Compound; Case; Functional; Remark; Result
amorphous Ga-Zn oxide (Ga:Zn = 5:1); "Ga atom (with a share of the trapped electrons; neighbours O at 1.86, 1.97 and 1.98 Å; nearest metal Ga at 2.51 Å; 1.26 Å from the defect) at an O vacancy (charge 0; the missing O was bonded to 3 Ga; nearest metals Ga at 1.3 Å, Ga at 1.4 Å, Ga at 3.0 Å, Ga at 3.2 Å and Ga at 3.5 Å)"; HSE06 on r2SCAN geometries; "such values missed their lab check; a learned potential made the glass; includes a lasting rearrangement of the glass"; "NQCC C_Q for Ga-71 31.2 MHz; EFG tensor asymmetry 0.63"
amorphous oxide with a metal composition of In:Ga:Zn = 1:2:1; Ga atom (bonded to 5 O at 1.85 to 2.04 Å), pristine, quenched model 8; r2SCAN with semicore states; "such values missed their lab check; a learned potential made the glass"; NQCC C_Q for Ga-71 14.2 MHz
amorphous Ga-Zn oxide (Ga:Zn = 1:1); "Ga atom (bonded to 4 O; 3.65 Å from the defect) at an O vacancy holding one H (charge +1; as H on metal; the missing O was bonded to 1 Ga and 3 Zn; nearest metals Zn at 2.0 Å, Zn at 2.0 Å, Ga at 2.1 Å, Zn at 2.1 Å and Ga at 3.2 Å)"; r2SCAN; "such values missed their lab check; a learned potential made the glass"; "NQCC C_Q for Ga-71 22.5 MHz; EFG tensor asymmetry 0.32"
non-crystalline Ga-Zn oxide of metal composition Ga:Zn = 1:2; "Ga atom (bonded to 4 O; 3.19 Å from the defect) at an O vacancy (charge +2; the missing O was bonded to 3 Zn; nearest metals Zn at 1.8 Å, Zn at 1.9 Å, Ga at 3.0 Å, Ga at 3.1 Å and Ga at 3.2 Å)"; r2SCAN; "such values missed their lab check; a learned potential made the glass; includes a lasting rearrangement of the glass; the sign means little, as η is near 1"; "NQCC C_Q for Ga-71 -16.5 MHz; EFG tensor asymmetry 0.99"
amorphous Ga2O3; "Ga atom (bonded to 4 O; to 5 O without the defect; 2.13 Å from the defect) at an O vacancy holding one H (charge +1; as H on metal; the missing O was bonded to 3 Ga; nearest metals Ga at 1.8 Å, Ga at 2.1 Å, Ga at 2.4 Å, Ga at 3.2 Å and Ga at 3.5 Å)"; LAK on r2SCAN geometries; "such values missed their lab check; a learned potential made the glass"; NQCC C_Q for Ga-71 18.3 MHz
amorphous In-Ga oxide (In:Ga = 1:5); "Ga atom (bonded to 4 O; to 5 O without the defect; 2.26 Å from the defect) at an O vacancy holding two H (charge +2; as one H on metal and a hydroxyl; the missing O was bonded to 3 Ga; nearest metals Ga at 1.9 Å, Ga at 2.2 Å, Ga at 2.3 Å, In at 3.5 Å and Ga at 3.7 Å)"; LAK on r2SCAN geometries; "such values missed their lab check; a learned potential made the glass; the sign means little, as η is near 1"; NQCC C_Q for Ga-71 18.7 MHz
amorphous In-Ga-Zn oxide (In:Ga:Zn = 5:1:6); Ga atom (bonded to 4 O at 1.82 to 1.91 Å), defect-free, quenched sample 7; r2SCAN with semicore states; "such values missed their lab check; a learned potential made the glass"; NQCC C_Q for Ga-71 -17.5 MHz
amorphous oxide with a metal composition of In:Ga:Zn = 3:1:1; Ga atom (bonded to 4 O at 1.82 to 1.86 Å), pristine, quenched model 8; LAK on r2SCAN geometries; "such values missed their lab check; a learned potential made the glass"; NQCC C_Q for Ga-71 14.8 MHz
amorphous InGaZnO4 of low density (5.53 g/cm³); "Ga atom (bonded to 4 O; 2.80 Å from the defect) at interstitial H (charge +1; as a hydroxyl; nearest metals Zn at 2.4 Å, Ga at 2.7 Å, Zn at 2.8 Å, Ga at 2.8 Å and Zn at 2.9 Å)"; r2SCAN; "such values missed their lab check; a learned potential made the glass; the sign means little, as η is near 1"; "NQCC C_Q for Ga-71 15.3 MHz; EFG tensor asymmetry 0.96"
amorphous In-Ga-Zn oxide (In:Ga:Zn = 1:3:2); "Ga atom (with a share of the trapped electrons; neighbours O at 1.87, 1.88 and 1.92 Å; nearest metal Ga at 2.39 Å; 1.69 Å from the defect) at an O vacancy (charge 0; the missing O was bonded to 2 Ga and 1 Zn; nearest metals Ga at 1.7 Å, Ga at 1.7 Å, Zn at 2.8 Å, Ga at 3.2 Å and Ga at 3.3 Å)"; LAK on r2SCAN geometries; "such values missed their lab check; a learned potential made the glass"; "NQCC C_Q for Ga-71 -23.1 MHz; EFG tensor asymmetry 0.06"
non-crystalline In-Ga oxide of metal composition In:Ga = 3:1; "Ga atom (neighbours O at 1.83, 1.91, 1.93, 1.96 and 2.16 Å; nearest metal In at 3.13 Å; 2.69 Å from the defect) at interstitial H (charge +1; as a hydroxyl; nearest metals In at 2.6 Å, Ga at 2.6 Å, Ga at 2.7 Å, In at 2.9 Å and In at 2.9 Å)"; HSE06 on r2SCAN geometries; "such values missed their lab check; a learned potential made the glass"; "NQCC C_Q for Ga-71 16.6 MHz; EFG tensor asymmetry 0.30"
amorphous oxide with a metal composition of In:Ga:Zn = 2:1:2; Ga atom (bonded to 5 O at 1.87 to 2.01 Å), pristine, quenched model 7; LAK on r2SCAN geometries; "such values missed their lab check; a learned potential made the glass"; NQCC C_Q for Ga-71 12.0 MHz
amorphous oxide with a metal composition of In:Ga:Zn = 1:4:1; "Ga atom (bonded to 4 O and 1 H; to 4 O without the defect; 1.71 Å from the defect) at an O vacancy holding one H (charge +1; as H on metal; the missing O was bonded to 3 Ga; nearest metals Ga at 1.7 Å, Ga at 1.9 Å, Ga at 2.4 Å, Ga at 3.6 Å and Ga at 3.8 Å)"; r2SCAN; "such values missed their lab check; a learned potential made the glass"; "NQCC C_Q for Ga-71 -29.7 MHz; EFG tensor asymmetry 0.68"
amorphous oxide with a metal composition of In:Ga:Zn = 1:3:6; Ga atom (bonded to 4 O at 1.83 to 1.91 Å) (the lower in coupling of 2 such), pristine, quenched model 5; LAK on r2SCAN geometries; "such values missed their lab check; a learned potential made the glass"; NQCC C_Q for Ga-71 11.1 MHz
amorphous In-Ga oxide (In:Ga = 1:2); "Ga atom (with a share of the trapped electrons; neighbours O at 1.88, 1.92 and 1.93 Å; nearest metal Ga at 2.53 Å; 2.83 Å from the defect) at interstitial H (charge -1; as a hydroxyl; nearest metals Ga at 2.5 Å, Ga at 2.6 Å, In at 2.6 Å, Ga at 2.8 Å and In at 2.8 Å)"; r2SCAN; "such values missed their lab check; a learned potential made the glass; metals trap two of the electrons, and in HSE06 such forms are almost never as stable as charge +1; includes a lasting rearrangement of the glass"; "NQCC C_Q for Ga-71 -14.8 MHz; EFG tensor asymmetry 0.73"
amorphous oxide with a metal composition of In:Ga:Zn = 2:3:1; Ga atom (bonded to 4 O at 1.83 to 1.86 Å) (the 2nd highest in coupling of 3 such), pristine, quenched model 7; LAK on r2SCAN geometries; "such values missed their lab check; a learned potential made the glass"; NQCC C_Q for Ga-71 11.8 MHz
amorphous In-Ga oxide (In:Ga = 2:1); "Ga atom (bonded to 5 O; 2.06 Å from the defect) at an O vacancy with one H 4.4 Å away (charge +1; as H on metal; the missing O was bonded to 1 In and 2 Ga; the metals nearest to the vacant site are Ga at 2.1 Å, Ga at 2.5 Å, In at 2.7 Å, In at 3.1 Å and Ga at 3.2 Å)"; HSE06 on r2SCAN geometries; "such values missed their lab check; a learned potential made the glass; the sign means little, as η is near 1"; NQCC C_Q for Ga-71 -10.1 MHz
amorphous In-Ga oxide (In:Ga = 1:1); "Ga atom (bonded to 4 O; 3.29 Å from the defect) at interstitial H (charge -1; as H on metal; nearest metals In at 1.8 Å, In at 2.1 Å, In at 3.1 Å, Ga at 3.3 Å and Ga at 3.3 Å)"; LAK on r2SCAN geometries; "such values missed their lab check; a learned potential made the glass; usually not the lowest form at this charge; includes a lasting rearrangement of the glass"; NQCC C_Q for Ga-71 26.4 MHz
amorphous In-Ga-Zn oxide (In:Ga:Zn = 2:1:3); Ga atom (bonded to 4 O at 1.82 to 1.90 Å), defect-free, quenched sample 6; r2SCAN with semicore states; "such values missed their lab check; a learned potential made the glass"; NQCC C_Q for Ga-71 22.1 MHz
non-crystalline Ga-Zn oxide of metal composition Ga:Zn = 2:1; Ga atom (bonded to 4 O at 1.82 to 1.88 Å), pristine, quenched model 5; LAK on r2SCAN geometries; "such values missed their lab check; a learned potential made the glass"; NQCC C_Q for Ga-71 -23.3 MHz
amorphous oxide with a metal composition of In:Ga:Zn = 10:1:1; "Ga atom (neighbours O at 1.92, 1.95, 1.99 and 2.00 Å; H at 1.63 Å; nearest metal In at 3.23 Å; 1.63 Å from the defect) at interstitial H (charge -1; as H on metal; nearest metals Ga at 1.6 Å, In at 2.9 Å, In at 3.1 Å, Zn at 3.2 Å and In at 3.3 Å)"; r2SCAN; "such values missed their lab check; a learned potential made the glass; the structure isn't a minimum in HSE06; usually not the lowest form at this charge"; "NQCC C_Q for Ga-71 -20.7 MHz; EFG tensor asymmetry 0.46"
amorphous oxide with a metal composition of In:Ga:Zn = 1:1:2; Ga atom (bonded to 5 O at 1.83 to 2.29 Å), pristine, quenched model 8; r2SCAN with semicore states; "such values missed their lab check; a learned potential made the glass"; NQCC C_Q for Ga-71 17.6 MHz
amorphous In-Ga-Zn oxide (In:Ga:Zn = 3:2:1); "Ga atom (bonded to 4 O; 3.97 Å from the defect) at interstitial H (charge -1; as a hydroxyl; nearest metals Ga at 2.4 Å, In at 2.8 Å, In at 3.0 Å, In at 3.2 Å and Ga at 3.2 Å)"; r2SCAN; "such values missed their lab check; a learned potential made the glass; it may ionize in a larger cell; metals trap two of the electrons, and in HSE06 such forms are almost never as stable as charge +1; includes a lasting rearrangement of the glass"; "NQCC C_Q for Ga-71 16.0 MHz; EFG tensor asymmetry 0.79"
amorphous oxide with a metal composition of In:Ga:Zn = 2:1:1; "Ga atom (bonded to 4 O; 3.72 Å from the defect) at interstitial H (charge -1; as a hydroxyl; nearest metals Zn at 2.6 Å, In at 2.7 Å, In at 3.0 Å, In at 3.1 Å and In at 3.1 Å)"; HSE06 on r2SCAN geometries; "such values missed their lab check; a learned potential made the glass; metals trap two of the electrons, and in HSE06 such forms are almost never as stable as charge +1; includes a lasting rearrangement of the glass; the sign means little, as η is near 1"; NQCC C_Q for Ga-71 -11.4 MHz
amorphous In-Ga-Zn oxide (In:Ga:Zn = 4:2:3); "Ga atom (bonded to 4 O; 3.57 Å from the defect) at interstitial H (charge -1; as a hydroxyl; nearest metals Zn at 2.4 Å, In at 2.7 Å, In at 2.8 Å, In at 2.8 Å and Ga at 3.4 Å)"; HSE06 on r2SCAN geometries; "such values missed their lab check; a learned potential made the glass; it may ionize in a larger cell; metals trap two of the electrons, and in HSE06 such forms are almost never as stable as charge +1; includes a lasting rearrangement of the glass"; NQCC C_Q for Ga-71 10.7 MHz
amorphous In-Ga-Zn oxide (In:Ga:Zn = 4:1:1); "Ga atom (bonded to 4 O; to 5 O without the defect; 3.75 Å from the defect) at interstitial H (charge -1; as H on metal; nearest metals In at 1.8 Å, In at 2.1 Å, Zn at 3.0 Å, In at 3.1 Å and In at 3.4 Å)"; HSE06 on r2SCAN geometries; "such values missed their lab check; a learned potential made the glass; usually not the lowest form at this charge"; NQCC C_Q for Ga-71 22.9 MHz
amorphous oxide with a metal composition of In:Ga:Zn = 3:1:2; "Ga atom (bonded to 4 O; to 5 O without the defect; 2.28 Å from the defect) at an O vacancy (charge +2; the missing O was bonded to 1 In, 2 Ga and 1 Zn; nearest metals Zn at 2.2 Å, Ga at 2.3 Å, Ga at 2.4 Å, In at 2.5 Å and Zn at 3.4 Å)"; LAK on r2SCAN geometries; "such values missed their lab check; a learned potential made the glass"; NQCC C_Q for Ga-71 14.2 MHz
amorphous Ga-Zn oxide (Ga:Zn = 1:5); Ga atom (bonded to 4 O at 1.81 to 1.87 Å) (the 3rd highest in coupling of 3 such), defect-free, quenched sample 6; r2SCAN with semicore states; "such values missed their lab check; a learned potential made the glass"; NQCC C_Q for Ga-71 -16.6 MHz